{"formula": "monoclinic Sn₂TiWS₈", "sg": "C2/m, No. 12", "xc": "PBEsol", "electronic DOS in a window of about ±0.4 eV centered on the Fermi energy [states/eV per atom]": 0.422}
{"formula": "monoclinic VTiSi₄", "sg": "C2/m, No. 12", "case": "(001) slab, slab thickness = 7.1 Å", "xc": "HSE06", "remark": "doubtful: it includes the strain energy of another functional's geometry", "surface energy per unit area [J/m^2]": 1.52}
{"formula": "monoclinic gold monoiodide (AuI)", "sg": "C2/m, No. 12", "case": "ultrathin sheet, number of layers: 1", "xc": "LDA", "reciprocal of the direction-averaged inverse hole effective mass [m₀]": 0.694}
{"formula": "tetragonal Mo₄VGe₃", "sg": "I4/mcm, No. 140", "case": "(101) slab, slab thickness = 8.7 Å", "xc": "HSE06", "calculated band-gap energy [eV]": 0.00}
{"formula": "orthorhombic GaNi₂Y₂", "sg": "Immm, No. 71", "xc": "r2SCAN", "cell parameter a [Å]": 4.181, "b [Å]": 5.321, "lattice parameter c [Å]": 8.251}
{"formula": "cubic Zn₂AgSc", "sg": "Fm3̄m, No. 225", "case": "(110) slab, slab thickness = 9.0 Å", "xc": "LDA", "electronic DOS in a window of about ±0.2 eV centered on the Fermi energy [states/eV per atom]": 0.448}
{"formula": "triclinic Ba₂Se₃", "sg": "P1̄, No. 2", "case": "(010) slab, slab thickness = 19.6 Å", "xc": "optB88-vdW", "CBM depth below vacuum [eV]": 2.28}
{"formula": "orthorhombic Al₄InAs₃Sb₂", "sg": "Imm2, No. 44", "case": "(010) slab, slab thickness = 6.3 Å", "xc": "HSE06", "calculated band-gap energy [eV]": 0.53}
{"formula": "LaVO4", "sg": "P21/c", "case": "In substituting for V, 1 in 4", "xc": "HSE06", "average of the 4 shortest interatomic distances from the doping site [Å]": 2.105, "relative variation of the volume per atom [%]": 6.118}
{"formula": "triclinic GaInTeS₅", "sg": "P1, No. 1", "xc": "r2SCAN", "K_0 [GPa]": 15}
{"formula": "Ruddlesden–Popper V₂Sr₃O₇", "case": "Sc substitutional on Sr (9-fold site), sublattice concentration 1/12", "xc": "HSE03", "total spin moment per cell [μ_B]": 9, "maximum spin magnetic moment on a single atom [μ_B]": 1.505}
{"formula": "Ag2AlGaTe4", "sg": "Pc", "xc": "PBEsol", "electronic DOS in a window of about ±0.4 eV centered on the Fermi energy [states/eV per atom]": 0.135, "alloy formation enthalpy from the Pmn21 parent compounds AgAlTe₂ and AgGaTe₂ [meV per atom]": 0.072}
{"formula": "TiRh2", "sg": "Pnma", "xc": "r2SCAN-L", "remark": "doubtful: it includes the strain energy of another functional's geometry", "E_f [eV atom⁻¹]": -0.72}
{"formula": "triclinic AlPd₃Cu₃La₂", "sg": "P1, No. 1", "xc": "PET-OMat-S (machine-learned potential)", "shear modulus (VRH average) [GPa]": 23.21, "E_VRH [GPa]": 64.27, "maximum zone-centre phonon frequency ω_max of the modelled cell [1/cm]": 290.0, "ν_VRH": 0.384, "isotropic aggregate V_P [km s⁻¹]": 3.898, "isotropic aggregate V_S [km s⁻¹]": 1.689}
{"formula": "Y2Sc4Sn3O2", "sg": "I4/mmm", "xc": "MACE-MPA-0 (machine-learned potential)", "shear modulus (VRH average) [GPa]": 50.15, "E_VRH [GPa]": 125.0, "elastic stiffness c11 [GPa]": 134.7, "elastic stiffness c12 [GPa]": 64.23, "elastic stiffness c13 [GPa]": 44.90, "elastic stiffness c33 [GPa]": 161.4}
{"formula": "tetragonal Sn₃Y₄La₂O₂", "sg": "I4/mmm, No. 139", "case": "(101) slab, slab thickness = 13.7 Å", "xc": "PBEsol", "calculated band-gap energy [eV]": 0.00}
{"formula": "monoclinic YBaF₅", "sg": "C2/c, No. 15", "case": "Cl substitutional on F (2-fold site), sublattice concentration 1/20", "xc": "HSE06", "calculated maximum gap around the Fermi energy [eV]": 8.456, "calculated highest occupied to lowest unoccupied eigenvalue gap [eV]": 8.456}
{"formula": "Ti2Ni2AlBi", "sg": "I-42d", "xc": "r2SCAN", "elastic stiffness c33 [GPa]": 225.2, "elastic stiffness c44 [GPa]": 71.57, "ν_VRH": 0.258, "isotropic aggregate V_P [km s⁻¹]": 5.535, "isotropic aggregate V_S [km s⁻¹]": 3.159, "Debye temperature derived from elastic moduli [K]": 407.6}
{"formula": "2H-tantalum(IV) sulfide", "case": "As substitutional on Ta, sublattice concentration 1/8", "xc": "r2SCAN+D3(BJ)", "remark": "doubtful: the cells may differ in a second way, such as a distortion that only some of them made, so their differences needn't come from the stated change", "electronic DOS in a window of about ±0.4 eV centered on the Fermi energy [states/eV per atom]": 0.444}
{"formula": "scandium aluminate (ScAlO₃)", "case": "slab cut parallel to the (010) plane, roughly 8 angstroms thick, using the ordered phase's crystallographic axes, outermost scandium atoms replaced by indium", "xc": "HISS+SOC", "calculated band-gap energy [eV]": 3.77}
{"formula": "Ca2PtAu", "sg": "Amm2", "case": "(010) surface, 7.8 Å film", "xc": "rev-vdW-DF2", "electron work function [eV]": 3.18}
{"formula": "Sc2SbAsS6", "sg": "Pm", "xc": "LDA", "remark": "doubtful: it includes the strain energy of another functional's geometry", "E_f [eV atom⁻¹]": -1.15}
{"formula": "trigonal Ga₃N₂P", "sg": "P3m1, No. 156", "case": "(112̄0) slab, slab thickness = 6.8 Å", "xc": "r2SCAN", "surface energy per unit area [J/m^2]": 0.76}
{"formula": "tetragonal BiInPt₅", "sg": "P4/mmm, No. 123", "xc": "optB88-vdW", "electronic DOS in a window of about ±0.4 eV centered on the Fermi energy [states/eV per atom]": 0.407}